PBE predicts that HfZrNb2O8 (P2/m) has a mean distance d_avg of the 8 nearest atoms from the Nb site of 2.173 Å.
PBE+D3(BJ) predicts that monoclinic MoNbSe4 (P2_1/m, No. 11) has a mean distance d_avg of the 8 nearest atoms from the Nb site of 2.776 Å.